{"compound": "hydroxylated (001) surface of monoclinic HfO2, bearing 7.6 bridging OH groups per square nanometre", "system": "reaction O-H* + TaCl5 → O-TaCl4* + HCl (first ligand exchange), 1.06 nm² cell", "method": "HSE06-D3(BJ)//r2SCAN+rVV10", "remark": "not checked against measurements", "energy of adsorption before reaction, with negative values for bound states [eV]": -2.58, "reaction energy at the most stable site found, from separated reactants to separated products [eV]": -2.25}
{"compound": "ScF3(100) at its fivefold site", "system": "reaction ScI3* → Sc vacancy + ScI3(g) at a top Sc atom (originally bonded to 5 F), 1.62 nm² cell", "method": "r2SCAN+rVV10", "remark": "not checked against measurements; a state may be metastable; the vacancy's form may be peculiar to r2SCAN+rVV10", "energy cost of releasing the etch product from the surface into the gas phase [eV]": 4.59}
{"compound": "amorphous indium gallium zinc oxide with an atomic ratio of In:Ga:Zn = 2:2:1", "system": "O atom (bonded to 2 Ga and 1 Zn at 1.83 to 1.94 Å), defect-free, quenched sample 6", "method": "HSE06 on r2SCAN geometries", "remark": "such values missed their lab check; a learned potential made the glass", "¹⁷O QCC (C_Q) [MHz]": 5.83}
{"compound": "Cu (fcc) sigma-9 (221)[1-10] symmetric tilt boundary containing B", "system": "one solute atom per 0.77 nm²", "method": "DFT (PBEsol)", "remark": "only its sign in r2SCAN was checked against measurements", "change in Griffith work of interfacial separation per solute atom (Rice-Wang, negative if embrittling), solute at the energetically preferred site on either fracture surface [eV]": 0.76}
{"compound": "Cl-passivated Si(001)-(2×1)", "system": "reaction PH3(g) + Cl* → PH2* + HCl(g) (exchange with a surface group; the two bonds swap partners) at a surface Ge atom next to Si, 2.36 nm² cell", "method": "rev-vdW-DF2//r2SCAN+rVV10", "remark": "not checked against measurements", "activation barrier relative to the adsorbed state [eV]": 0.67, "E_TS relative to separated reactants [eV]": 0.54, "E_a,rev (from an intermediate) [eV]": 0.28}
{"compound": "Pca2₁ HfO2 with 6.25% Bi on cation sites, compensated by vacancies on 1.56% of O sites", "system": "stress-free, one quasi-random Hf30Bi2O63 cell, single domain, axis 1 the long one and 3 along the polarization as counted from fluorite", "method": "r2SCAN meta-GGA", "remark": "not checked against measurements", "second-order elastic constant C44 [GPa]": 91, "second-order elastic constant C55 [GPa]": 81, "second-order elastic constant C66 [GPa]": 119}
{"compound": "1st TS of Nb-O scission in Nb2O5 wet etching (etchant H3PO4, water solvent, cluster model NbO(OH)2-ONbO(OH)2)", "system": "3 further explicit waters, etchant at 1 mol/L, a path on which the metal first binds the new group; at this point: Nb-O forms", "method": "B3LYP-D4/C-PCM", "interatomic distance r(Nb-O) for the bond to the departing group [Å]": 1.911, "magnitude of the unstable-mode frequency [cm^-1]": 105, "bond-forming Nb–O distance [Å]": 2.693, "∠(incoming group···central atom–leaving group) [deg]": 75}
{"compound": "MgO", "space_group": "Fm-3m", "system": "As on Mg's site, charge +3, no free-carrier scattering, 1e20 defects/cm³", "method": "PBEsol (partly with r2SCAN force constants) + T-matrix and Boltzmann transport", "remark": "the same calculation in r2SCAN missed its lab check on dopants that give free carriers; the defect's scattering is probably a little low", "average defect scattering rate of 2 THz phonons from the force-constant difference alone [ns⁻¹]": 0.72, "average defect scattering rate of 3 THz phonons from the force-constant difference alone [ns⁻¹]": 2.9, "average defect scattering rate of 4 THz phonons from the force-constant difference alone [ns⁻¹]": 7.7, "average defect scattering rate of 6 THz phonons from the force-constant difference alone [ns⁻¹]": 91, "average defect scattering rate of 8 THz phonons from the force-constant difference alone [ns⁻¹]": 120, "average defect scattering rate of 12 THz phonons from the force-constant difference alone [ns⁻¹]": 210}
{"compound": "wurtzite AlN with B on 16.7% of the cation sites", "system": "(0001) film at +3% biaxial strain, one quasi-random Al40B8N48 cell, single domain", "method": "r2SCAN meta-GGA", "remark": "not checked against measurements", "second-order elastic constant C11 [GPa]": 347, "second-order elastic constant C12 [GPa]": 93, "second-order elastic constant C13 [GPa]": 108, "second-order elastic constant C33 [GPa]": 326, "second-order elastic constant C44 [GPa]": 137}
{"compound": "Si(001)-(2×1):Cl surface, apart from the reacting sites", "system": "reaction PH2C(CH3)3(g) → PHC(CH3)3* + H* (dissociative adsorption) at the two atoms of one dimer (bare Si and bare Si), 2.36 nm² cell", "method": "HSE06-D3(BJ)//r2SCAN+rVV10 with a ωB97M-V cluster correction", "remark": "not checked against measurements", "energy of adsorption before reaction, with negative values for bound states [eV]": -2.10, "ΔE_rxn from the separated reactants to the product [eV]": -2.40}
{"compound": "polar orthorhombic (Pca21) Hf0.5Zr0.5O2 with Pb on 6.25% of the cation sites and compensating vacancies on 3.12% of the O sites", "system": "stress-free, one quasi-random Hf15Zr15Pb2O62 cell", "method": "r2SCAN meta-GGA", "mean static relative permittivity at constant strain": 24.6, "static dielectric tensor component ε_11 at fixed strain, with 1 along the long axis a": 22.3, "static relative permittivity ε_r along the b axis at constant strain": 25.2, "static k value along the polar c axis at fixed strain": 26.4}
{"compound": "selenium–tellurium neutral-atom pair in isolation", "system": "lowest electronic state found, the interaction energy over the bare nuclei's repulsion", "method": "scalar-relativistic r2SCAN", "remark": "not checked against measurements", "screening function φ(0.7 Å)": 0.0240, "screening function φ(0.8 Å)": 0.0167, "screening function φ(0.9 Å)": 0.0115, "screening function φ(1 Å)": 0.00811, "screening function φ(1.1 Å)": 0.00581, "screening function φ(1.2 Å)": 0.00420}